Computed values

Crystal & Space group & Method & Remark & Formation energy per atom [eV atom⁻¹] \\
\hline
V2Ni & I4/mcm & DFT-PBEsol & - & -0.1 \\
WCoNi2Al4 intermetallic & No. 123 & PET-OMat-S (machine-learned potential) & doubtful: it relaxed to a cell whose proportions differ from the given one's by over 8% & -0.3 \\
Mn7Pb intermetallic & No. 225 & TM & doubtful: it includes the strain energy of another functional's geometry & 0.6 \\
PdAlSn intermetallic & No. 160 & DFT-PBEsol & - & -0.3 \\
La2Pt3Hg3 intermetallic & No. 38 & DFT-PBEsol & - & -0.6 \\
Nb4InSnC2 (niobium indium tin carbide) & No. 187 & DFT-r2SCAN & - & -0.5 \\
AlSBr & No. 12 & rev-vdW-DF2 & - & -1.3 \\
monoclinic BaBiO3 & C2/m & rSCAN & doubtful: it includes the strain energy of another functional's geometry & -2.0 \\
LiBi3O8 (lithium bismuth oxide) & No. 12 & SevenNet-0 (machine-learned potential) & - & -0.8 \\
MnAu4Mg3 intermetallic & No. 139 & SevenNet-l3i5 (machine-learned potential) & - & -0.5 \\
C8H4P2 & No. 14 & r²SCAN+D4 & doubtful: it includes the strain energy of another functional's geometry & 0.3 \\
Mn2CoGe & F-43m & DFT-r2SCAN & - & -0.1 \\
tungsten diarsenide & No. 205 & PET-MAD-S 1.6 (machine-learned potential) & - & 0.5 \\
TiAlTa2O8 (titanium aluminum tantalum oxide) & No. 3 & WC & doubtful: it includes the strain energy of another functional's geometry & -2.9 \\
ordered MgGe0.5Si0.5N2 & No. 121 & PET-OMat-S (machine-learned potential) & - & -0.8 \\
La2S2Te & No. 71 & PET-OMat-S (machine-learned potential) & - & -2.0 \\